Computed values

ordered Hf0.5Zr0.5O2 (Pmmn) | GGA-PBEsol | lattice constant a 3.569 Å | lattice constant b 3.569 Å | lattice constant c 10.31 Å | density 8.440 g/cm³ | mean distance to the nearest neighbour 2.067 Å | shortest distance from Hf to its first shell of neighbours 2.061 Å
Ag2In2PF (P4mm), at 10 GPa | DFT-LDA | lattice constant a 3.935 Å | lattice constant c 6.351 Å | density 8.363 g/cm³ | mean distance to the nearest neighbour 2.415 Å
NaLiTa2O6 (R3), -0.75% uniaxial strain along [0001] | GGA-PBE | lattice constant a 5.408 Å | lattice constant c 13.79 Å | density 6.957 g/cm³ | mean distance to the nearest neighbour 2.003 Å | shortest distance from Na to its first shell of neighbours 2.319 Å | longest distance from Na to its first shell of neighbours 2.587 Å
TiSiO4 (titanium orthosilicate) (Pnc2), -1% biaxial strain parallel to (001) | GGA-PBE | lattice constant a 4.709 Å | lattice constant b 4.360 Å | lattice constant c 5.269 Å | density 4.297 g/cm³ | mean distance to the nearest neighbour 1.781 Å | shortest distance from Si to its first shell of neighbours 1.726 Å
γ-GaSe (R3m), -1% biaxial strain in the (0001) plane | r2SCAN+D3(BJ) | lattice constant a 3.716 Å | lattice constant c 24.23 Å | density 5.113 g/cm³ | mean distance to the nearest neighbour 2.437 Å | shortest distance from Ga to its first shell of neighbours 2.428 Å | longest distance from Ga to its first shell of neighbours 2.446 Å [observed: unstrained GaSe (hexagonal (lamellar)): density 5.01 g/cm³; unstrained GaSe (γ, R3m): a = 3.755, c = 23.92 Å]
rock-salt titanium mononitride | GGA-PBE | lattice constant a 4.249 Å | density 5.356 g/cm³ | mean distance to the nearest neighbour 2.125 Å [observed: a = 4.239 Å (fcc metal lattice, 298 K), density 5.39 g/cm³]
CuAu-ordered GaAs0.5P0.5, +3% biaxial strain parallel to (001) | GGA-PBE | lattice constant a 4.096 Å | lattice constant c 5.480 Å | density 4.431 g/cm³ | mean distance to the nearest neighbour 2.450 Å | shortest distance from As to its first shell of neighbours 2.492 Å | longest distance from As to its first shell of neighbours 2.492 Å
InGaAl6N8 (Pm), +1.2% uniaxial strain along [010] | GGA-PBEsol | lattice constant a 5.477 Å | lattice constant b 3.203 Å | lattice constant c 10.23 Å | density 4.243 g/cm³ | mean distance to the nearest neighbour 1.909 Å | shortest distance from N to its first shell of neighbours 1.838 Å